First-principles data

With HSE06, we obtain for a neutral Ga vacancy in Cr2GaSe4 (space group Fd-3m) (28-atom cell, from the pure elements) (remark: doubtful: it includes the strain energy of another functional's geometry) a formation enthalpy of -0.63 eV.

Calculations on KAlS2 (space group C2/c) with SCAN yield a threshold energy for strong absorption (10 per micrometer) of 5.042 eV, a R at 589 nm of 10.64 %, a real part of the complex refractive index at 589 nm of 1.968, a k (589 nm) of 0.000, a real part of the complex refractive index at 193 nm of 2.544 and a k (193 nm) of 1.148.

With r²SCAN+SOC, we obtain for a (010)-oriented Y6PdCu5 surface (space group Cmmm, no. 65) (21.8 Å thick film) an electronic density of states near the Fermi level (within about 0.2 eV) of 0.685 states/eV per atom.

With PET-OMat-S (machine-learned potential), we obtain for a Bi substitutional on Pb in Pb2TiNbO6 (space group P4/mmm, no. 123) (substituted fraction x = 1/8) a substitution energy of 1.54 eV.

Calculations on a (010)-oriented BeZnTe2 surface (space group Cm, no. 8) (10.3 Å thick film) with PBEsol yield a valence band maximum below the vacuum level of 5.22 eV.

Calculations on Zr2IrZn (space group P21/m, no. 11) with PBEsol yield a formation enthalpy of -0.62 eV atom⁻¹.

With HSE06, we obtain for a neutral native Zr interstitial in SnZrO3 (space group R-3, no. 148) (40-site supercell, all Δμ = 0 relative to the elemental phases) (remark: doubtful: it includes the strain energy of another functional's geometry) a formation enthalpy of -1.32 eV.

With HSEsol, we obtain for a (110) film of Mg3RhCu2 (about 9 Å thick) a WF of 3.97 eV.

With HSE06, we obtain for the (10-10) surface of PdNiSn2 (space group P-3m1) (6.9 Å film) (remark: doubtful) an electronic density of states near the Fermi level (within about 0.2 eV) of 0.351 states/eV per atom.

Calculations on SrCa2YSe4 (space group P2/m, no. 10) with MS0 yield an electronic density of states near the Fermi level (within about 0.4 eV) of 0.268 states/eV per atom.

With rVV10, we obtain for a (110)-oriented Ti3Ru surface (space group P4/mmm, no. 123) (8.6 Å thick film) (remark: doubtful: it includes the strain energy of another functional's geometry) a surface energy γ of 2.10 J/m^2.

With HSE06, we obtain for a (0001)-oriented Fe3Pt surface (space group R-3m, no. 166) (5.2 Å thick film) (remark: doubtful: it includes the strain energy of another functional's geometry) a surface energy γ of 2.13 J/m^2.

Calculations on Sc2BiSbO8 (space group Cmmm, no. 65) with HSE06 yield a calculated band gap of 2.34 eV.

With HSE06, we obtain for Zr3Nb3Pt2 (space group R32, no. 155) an electronic density of states near the Fermi level (within about 0.4 eV) of 0.515 states/eV per atom.

Calculations on Sc2Ni3Sn2 (space group Cm, no. 8) with r²SCAN yield an a-axis lattice constant of 7.566 angstrom, a unit-cell edge length b of 4.363 angstrom, a c lattice constant of 7.546 angstrom, a calculated density of 7.123 g/cm3, an avg. NN distance rNN of 2.648 angstrom and a Sn–neighbour distance averaged over the 7 closest atoms of 2.726 angstrom.

With r²SCAN+D3(BJ), we obtain for a (110)-oriented V3W2Al surface (space group P4/mmm, no. 123) (8.8 Å thick film) a WF of 4.92 eV.